Simulation summary

Q: What does HSE06 ΔSCF on r2SCAN geometries give for the (Mg_{C} + H_{i}) complex in cubic diamond (C) (charge -1, atom: C with 3 C at 1.46 to 1.53 Å and 1 Mg at 1.78 Å, 1.8 Å from the defect) (remark: such values missed their lab check)?
A: The core-level C 1s binding-energy shift (relative to the perfect crystal) is -3.97 eV.

Q: What does r2SCAN ΔSCF on r2SCAN+rVV10 geometries give for a C atom (in CHF2; bonded to H and 2 F, and to Si of the surface) of reacted CF2 (turned into CHF2 (with H from the slab, on Si)) on 4H-SiC(0001), with one H on each top Si atom (coverage 1.02 per nm²) (remark: not checked against measurements; other products may be lower)?
A: The core-level C 1s binding-energy shift (relative to C bonded to 2 F in gaseous CF2) is -4.76 eV, the initial-state part of the C 1s shift (relative to C bonded to 2 F in gaseous CF2) is -1.41 eV and the final-state (screening) part of the C 1s shift (relative to C bonded to 2 F in gaseous CF2) is -3.35 eV.

Q: What does HSE06 ΔSCF on r2SCAN+rVV10 geometries give for a C atom (in C2H6Al; bonded to 3 H and Al; one of 2 alike) of reacted AlMe3 (split into C2H6Al (on O) and CH3 (on Si)) on amorphous SiO2 bearing 4.1 OH groups per square nanometer (at a coverage of 0.69/nm²) (remark: not checked against measurements; one small patch, and a learned potential made the glass; the surface is metastable, as it has a lower form; other products may be lower)?
A: The core-level C 1s binding-energy shift (relative to C bonded to 3 H and Al in gaseous AlMe3) is -0.60 eV.

Q: What does r2SCAN ΔSCF on r2SCAN+rVV10 geometries give for a C atom (bonded to 2 F and C, and to O of the surface) of intact adsorbed hexafluorobutadiene on hydroxylated monoclinic HfO2(-111), with 2.3 terminal OH and 2.3 bridging OH per nm² (coverage 0.76 per nm²) (remark: not checked against measurements; a bond of the surface opens)?
A: The core-level C 1s binding-energy shift (relative to C bonded to 2 F and C in gaseous C4F6) is -0.62 eV, the initial-state part of the C 1s shift (relative to C bonded to 2 F and C in gaseous C4F6) is 0.32 eV and the final-state (screening) part of the C 1s shift (relative to C bonded to 2 F and C in gaseous C4F6) is -0.94 eV.

Q: What does PBEsol ΔSCF on r2SCAN geometries give for the (C_{Al} + O_{i}) complex in sapphire (Al2O3) (charge -3, atom: C with 2 O at 1.25 to 1.28 Å and 1 Al at 1.86 Å, part of the defect) (remark: such values missed their lab check; less sure, as charge may have moved towards the hole)?
A: The core-level C 1s binding-energy shift (relative to C on Al's site at charge +1) is -5.86 eV.

Q: What does PBEsol ΔSCF on r2SCAN+rVV10 geometries give for a C atom (bonded to O and Co; C-O 1.14 Å, C-Co 1.75 Å) of intact adsorbed Co(CO)3(NO) on bare CoSi2(111), ending in a Si-Co-Si trilayer (coverage 0.91 per nm²) (remark: not checked against measurements; at best metastable, as a reacted form is lower)?
A: The core-level C 1s binding-energy shift (relative to C bonded to O and Co in gaseous Co(CO)3(NO), after adding the adsorbate-free surface's work function) is -2.11 eV.

Q: What does PBEsol ΔSCF on r2SCAN+rVV10 geometries give for a C atom (bonded to H and 2 O, and to N of the surface) of intact adsorbed HCOOH on clean, distorted cubic TaN(100) surface (at a coverage of 0.65/nm²) (remark: not checked against measurements; the thin slab distorts; the surface is metastable, as it has a lower form; the slab is probably too thin, so it may be 0.4 eV off; at best metastable, as a reacted form is lower)?
A: The core-level C 1s binding-energy shift (relative to C bonded to H and 2 O in gaseous HCOOH, after adding the adsorbate-free surface's work function) is -3.50 eV.

Task: estimate the PBEsol ΔSCF on r2SCAN+rVV10 geometries result for a C atom (bonded to 3 H and C; one of 2 alike) of intact adsorbed Ru(EtCp)2 on clean Ru(0001) surface (at a coverage of 0.99/nm²) (remark: not checked against measurements; at best metastable, as a reacted form is lower).
Answer: core-level C 1s binding-energy shift (relative to C bonded to 3 H and C in gaseous Ru(EtCp)2, after adding the adsorbate-free surface's work function) -0.27 eV

Task: estimate the PBEsol ΔSCF on r2SCAN+rVV10 geometries result for a C atom (in C2H6Si; bonded to 3 H and Si; one of 2 alike) of the adsorbed product of the step SiMe3* → SiMe2* + Me* (earlier: SiMe3(NMe2) dissociates at its bond to NMe2) on clean Cu(111) surface (at a coverage of 1.14/nm²) (remark: not checked against measurements; the product may have lower forms).
Answer: core-level C 1s binding-energy shift (relative to C bonded to 3 H and Si in gaseous SiMe3(NMe2), after adding the adsorbate-free surface's work function) -0.89 eV

Task: estimate the RPBE ΔSCF on r2SCAN+rVV10 geometries result for a C atom (bonded to N and 2 C; C-N 1.35 Å, C-C 1.41 to 1.43 Å) of intact adsorbed benzotriazole on clean (110)-oriented RuAl surface (at a coverage of 1.00/nm²) (remark: not checked against measurements).
Answer: core-level C 1s binding-energy shift (relative to C bonded to N and 2 C in gaseous benzotriazole, 1.36, 1.39 and 1.41 Å from its heavy neighbours, after adding the adsorbate-free surface's work function) -1.67 eV

Q: What does PBEsol ΔSCF on r2SCAN+rVV10 geometries give for a C atom (in C12H29N3Ta; bonded to N and 3 C) of reacted Ta(NtBu)(NEt2)3 (split into C12H29N3Ta (on Si and Ti) and C4H10N (on Si and Ti)) on bare C54-TiSi2(001) (coverage 0.64 per nm²) (remark: not checked against measurements; the thin slab distorts; the surface is metastable, as it has a lower form; other products may be lower)?
A: The core-level C 1s binding-energy shift (relative to C bonded to N and 3 C in gaseous Ta(NtBu)(NEt2)3, after adding the adsorbate-free surface's work function) is -0.73 eV.

Task: estimate the PBEsol ΔSCF on r2SCAN+rVV10 geometries result for a C atom (in C10H8Co; bonded to H, 2 C and Co; one of 8 alike) of reacted CoCp2 (split into C10H8Co (on Co) and 2 × H (on Co)) on clean Co(0001) surface (at a coverage of 1.19/nm²) (remark: not checked against measurements; other products may be lower).
Answer: core-level C 1s binding-energy shift (relative to C bonded to 4 H in gaseous CH4, after adding the adsorbate-free surface's work function) -1.06 eV

Task: estimate the PBEsol ΔSCF on r2SCAN+rVV10 geometries result for a C atom (bonded to 2 O and C, and to O of the surface) of intact adsorbed acetic acid on hydroxylated wz-ZnO(0001) (5.6 μ-OH nm⁻²) (at a coverage of 0.92/nm²) (remark: not checked against measurements; the slab has an unscreened polarization field; at best metastable, as a reacted form is lower; a bond of the surface opens).
Answer: core-level C 1s binding-energy shift (relative to C bonded to 2 O and C in gaseous AcOH) -3.21 eV

Q: What does RPBE ΔSCF on r2SCAN+rVV10 geometries give for a C atom (in C11H13Hf; bonded to 3 H and Hf) of reacted HfCp2Me2 (split into C11H13Hf (on O) and CH3 (on Mo)) on Mo(110), with half a layer of O in threefold hollows (2×1) (coverage 0.89 per nm²) (remark: not checked against measurements; other products may be lower)?
A: The core-level C 1s binding-energy shift (relative to C bonded to 3 H and Hf in gaseous HfCp2Me2, after adding the adsorbate-free surface's work function) is -0.72 eV.

Q: What does HSE06 ΔSCF on r2SCAN geometries give for the (C_{S} + H_{i}) complex in 2H-WS2 (2H polytype, at the measured lattice, charge -1, atom: C with 1 H at 1.09 Å and 3 W at 2.11 Å, part of the defect) (remark: such values missed their lab check)?
A: The core-level C 1s binding-energy shift (relative to C on S's site at charge -2) is 1.22 eV.

Task: estimate the PBEsol ΔSCF on r2SCAN+rVV10 geometries result for a C atom (in C8H10O2Ru; bonded to 2 H, C and Ru; one of 2 alike) of the adsorbed product of the step Ru(dmbd)(CO)3 → Ru(dmbd)(CO)2* + CO (dmbd = 2,3-dimethylbutadiene) on NH2- and NH-covered beta-phase Si3N4(0001) (6.0 and 6.0 per nm², respectively) (at a coverage of 0.67/nm²) (remark: not checked against measurements; the product may have lower forms).
Answer: core-level C 1s binding-energy shift (relative to C bonded to 2 H, C and Ru in gaseous Ru(dmbd)(CO)3) -2.09 eV

Q: What does r2SCAN ΔSCF on r2SCAN+rVV10 geometries give for a C atom (bonded to O and 2 C, and to Ti of the surface) of intact adsorbed hexafluoroacetylacetone (enol) on (111) face of TiN with a full O adlayer, one-third H-capped, occupying the positions of the missing next N layer (at a coverage of 1.08/nm²) (remark: not checked against measurements; an idealized termination; a bond of the surface opens)?
A: The core-level C 1s binding-energy shift (relative to C bonded to O and 2 C in gaseous Hhfac, 1.23, 1.43 and 1.54 Å from its heavy neighbours, after adding the adsorbate-free surface's work function) is -5.32 eV, the initial-state part of the C 1s shift (relative to C bonded to O and 2 C in gaseous Hhfac, 1.23, 1.43 and 1.54 Å from its heavy neighbours, after adding the adsorbate-free surface's work function) is -2.94 eV and the final-state (screening) part of the C 1s shift (relative to C bonded to O and 2 C in gaseous Hhfac, 1.23, 1.43 and 1.54 Å from its heavy neighbours, after adding the adsorbate-free surface's work function) is -2.38 eV.

Q: What does PBEsol ΔSCF on r2SCAN+rVV10 geometries give for a C atom (bonded to O and Co; one of 2 alike) of intact adsorbed dicobalt hexacarbonyl tert-butylacetylene on clean Rh(111) surface (at a coverage of 1.01/nm²) (remark: not checked against measurements; at best metastable, as a reacted form is lower)?
A: The core-level C 1s binding-energy shift (relative to C bonded to O and Co in gaseous CCTBA, after adding the adsorbate-free surface's work function) is -1.81 eV.

Task: estimate the HSE06 ΔSCF on r2SCAN+rVV10 geometries result for a C atom (bonded to H, 2 C and Zr; one of 5 alike) of intact adsorbed ZrCp(NMe2)3 on unpassivated silicon (100) in the p(2×2) tilted-dimer structure (at a coverage of 0.85/nm²) (remark: not checked against measurements; partly dissociated, with a bond stretched by over 18%; less sure, as electrons probably drifted into a level that the hole pulls down).
Answer: core-level C 1s binding-energy shift (relative to C bonded to H, 2 C and Zr in gaseous ZrCp(NMe2)3) 0.48 eV

Q: What does PBEsol ΔSCF on r2SCAN+rVV10 geometries give for a C atom (in C4H10Ga; bonded to 2 H, C and Ga; C-C 1.53 Å, C-Ga 1.99 Å) of reacted GaEt3 (split into C4H10Ga (on O) and C2H5 (on Ga)) on bare amorphous InGaZnO4 (coverage 0.86 per nm²) (remark: not checked against measurements; one small patch, and a learned potential made the glass; other products may be lower)?
A: The core-level C 1s binding-energy shift (relative to C bonded to 2 H, C and Ga in gaseous GaEt3) is -0.25 eV.

Q: What does r2SCAN ΔSCF on r2SCAN+rVV10 geometries give for a C atom (in CH3In; bonded to 3 H and In) of reacted InMe3 (split into CH3In (on Ge) and 2 × CH3 (on Si)) on Si0.5Ge0.5(100)-(2×1), with one H on each dimer atom (coverage 0.82 per nm²) (remark: not checked against measurements; one random arrangement of the alloy; other products may be lower)?
A: The core-level C 1s binding-energy shift (relative to C bonded to 3 H and In in gaseous InMe3) is -1.04 eV, the initial-state part of the C 1s shift (relative to C bonded to 3 H and In in gaseous InMe3) is 0.84 eV and the final-state (screening) part of the C 1s shift (relative to C bonded to 3 H and In in gaseous InMe3) is -1.88 eV.

Task: estimate the HSE06 ΔSCF result for a C atom (bonded to 3 Si at 1.80 Å; 0.0 Å from the defect's centre; 0.7 Å into the 4H-SiC from the interface at the C face (000-1) of 4H-SiC) at a C dangling bond (backed by three Si) (charge -1; 0.7 Å into the 4H-SiC from the interface at the C face (000-1) of 4H-SiC) in a stack of SiO2 on the {0001} faces of 4H-SiC (structural model 3) (remark: atoms' shifts narrowly missed their lab check; one small model of the interface).
Answer: core-level C 1s binding-energy shift (relative to the same atom without the defect) -2.45 eV

Q: What does RPBE ΔSCF on r2SCAN+rVV10 geometries give for a C atom (bonded to 2 C and N, and to W of the surface) of intact adsorbed aniline on clean W(110) surface (at a coverage of 0.88/nm²) (remark: not checked against measurements)?
A: The core-level C 1s binding-energy shift (relative to C bonded to N and 2 C in gaseous aniline, after adding the adsorbate-free surface's work function) is -0.73 eV.

Q: What does PBEsol ΔSCF on r2SCAN+rVV10 geometries give for a C atom (in C9H15Pt; bonded to 3 C and Pt) of the adsorbed product of the step Pt(MeCp)Me3 → C9H15Pt* + H* (Pt(MeCp)Me3 dissociates at a C-H bond of the ring's methyl) on clean Ir(111) surface (at a coverage of 0.98/nm²) (remark: not checked against measurements; the product may have lower forms)?
A: The core-level C 1s binding-energy shift (relative to C bonded to 3 C and Pt in gaseous Pt(MeCp)Me3, after adding the adsorbate-free surface's work function) is 0.11 eV.